Simulation summary

At the GGA-PBEsol level, CaFr<sub>2</sub>Cl<sub>4</sub> in I4/mmm (remark: without LO-TO splitting) shows a top optical phonon of 273 cm-1.
At the DFT-LDA level, V2Te in P4/nmm (remark: without LO-TO splitting) shows a top optical phonon of 314 cm-1.